Compound, System, Method, Remark, Result
bare Co(0001), "ordered monolayer of the alcohol C18H38O (R-OH → RO* + ½ H2, R = octadecyl)", optB88-vdW on rev-vdW-DF2 geometries, "not checked against measurements; a small difference, which magnifies errors", "reaction energy per added molecule (on going from 3.81 to 4.76 per nm², negative if favourable) -2.9 eV; reaction energy per added molecule (on going from 4.76 to 5.44 per nm², negative if favourable) -1.8 eV"
pristine (-111) facet of monoclinic-phase ZrO2, "ordered monolayer of the thiol C11H24OS (R-SH → RS* + H*, R = 11-hydroxyundecyl, H* on a surface anion)", r2SCAN+rVV10 on rev-vdW-DF2 geometries, "not checked against measurements; a small difference, which magnifies errors; at one density or more, protons moved, so the layer isn't quite the equation's product", "reaction energy per added molecule (on going from 2.25 to 4.51 per nm², negative if favourable) -1.9 eV"
clean tungsten (110) surface, "ordered monolayer of the carboxylic acid C8H8O2 (R-COOH → RCOO* + ½ H2, R = benzyl)", optB88-vdW on rev-vdW-DF2 geometries, "not checked against measurements; a small difference, which magnifies errors; at one density or more, a carboxylate has bent over, and binds through its carbon too", "reaction energy per added molecule (on going from 4.04 to 4.72 per nm², negative if favourable) -2.9 eV"
"bare tetragonal SrTiO3(001), SrO-ended", "ordered monolayer of the sulfonic acid C6H6O3S (R-SO3H → RSO3* + H*, R = phenyl, H* on a surface anion)", BEEF-vdW on rev-vdW-DF2 geometries, "not checked against measurements; a small difference, which magnifies errors; at one density or more, includes a rearrangement of the surface", "reaction energy per added molecule (on going from 3.30 to 4.95 per nm², negative if favourable) -0.7 eV"
unfunctionalized NiAl(110), "ordered monolayer of the carboxylic acid C13H26O2 (R-COOH → RCOO* + ½ H2, R = dodecyl)", rev-vdW-DF2, "not checked against measurements; a small difference, which magnifies errors", "reaction energy per added molecule (on going from 3.46 to 4.33 per nm², negative if favourable) -2.7 eV"
bare AlN(10-10), "ordered monolayer of the phosphonic acid C7H9O3P (R-PO(OH)2 → RPO3H* + H*, R = benzyl, H* on a surface anion)", rev-vdW-DF2, "not checked against measurements; a small difference, which magnifies errors; at one density or more, protons moved, so the layer isn't quite the equation's product; at one density or more, the molecules pull a cation off the surface, and may etch it", "reaction energy per added molecule (on going from 3.24 to 4.32 per nm², negative if favourable) -2.9 eV"
unfunctionalized TiN(100), "ordered monolayer of the phosphonic acid C6H6F9O3P (R-PO(OH)2 → RPO3H* + ½ H2, R = 1H,1H,2H,2H-perfluorohexyl)", r2SCAN+rVV10 on rev-vdW-DF2 geometries, "not checked against measurements; a small difference, which magnifies errors", "reaction energy per added molecule (on going from 2.80 to 3.20 per nm², negative if favourable) -5.7 eV; reaction energy per added molecule (on going from 3.20 to 3.74 per nm², negative if favourable) -4.6 eV"
bare rutile TiO2(110), "ordered monolayer of the thiol C7H8S (R-SH → RS* + H*, R = benzyl, H* on a surface anion)", rev-vdW-DF2, "not checked against measurements; sensitive to the slab's thickness; a small difference, which magnifies errors; at one density or more, protons moved, so the layer isn't quite the equation's product", "reaction energy per added molecule (on going from 2.61 to 3.49 per nm², negative if favourable) -1.7 eV"